Within GGA-PBEsol, TiBiCo2O6 in R3 is found to have a volume of 10.6 Å³/atom.